Calculated properties

Crystal & Symmetry & System & Theory & Result \\
\hline
Co$_{2}$Pd$_{3}$Ni & Cm & Zn atom occupying a Ni lattice site, 1 out of 6 & hybrid DFT (HSE06) & DOS within ~0.4 eV of E$_{F}$ 0.334 states/eV per atom; spin polarization near the Fermi level -28.69 % \\
U$_{3}$As$_{4}$ & I$\bar{4}$3d & Hf atom occupying a U lattice site, 1 out of 12 & PET-OMat-S (machine-learned potential) & substitution energy -0.07 eV \\
Sc$_{3}$HfTi$_{4}$N$_{8}$ & C2/m & - & SevenNet-0 (machine-learned potential) & Hill shear modulus 115.6 GPa; Young's modulus (Voigt–Reuss–Hill average) 299.9 GPa; highest Γ-point phonon frequency of the simulation cell 611.9 cm-1; alloy formation enthalpy from the R$\bar{3}$m parent compounds Sc$_{3}$Hf$_{5}$N$_{8}$ and Sc$_{3}$Ti$_{5}$N$_{8}$ -0.794 meV/atom; isotropic Poisson ratio (VRH) 0.298; polycrystalline longitudinal sound velocity 8.145 km s⁻¹ \\
TiV$_{5}$ & - & (110) slab, approximately 14 Å thick, {211} in cubic notation & DFT (LDA) & DOS within ~0.2 eV of E$_{F}$ 1.496 states/eV per atom \\
Ag2Cu & P3m1 & Cd substituting for Ag (site 3 of 6), 1 in 24 & DFT (LDA) & DOS within ~0.4 eV of E$_{F}$ 0.275 states/eV per atom \\
Mg2YAs2 & P-3m1 & - & r2SCAN+D3(BJ)+SOC & DOS within ~0.2 eV of E$_{F}$ 0.317 states/eV per atom \\
TaMo3Ge4Si4 & Pm & As substituting for Si (next to 3 Ge, 3 Mo, 2 Si and 2 Ta), 1 in 8 & DFT-PBEsol & substitution energy 0.09 eV \\
ordered Al$_{0.875}$In$_{0.125}$P & P$\bar{3}$m1 & - & DFT (r2SCAN) & formation energy -0.35 eV per atom \\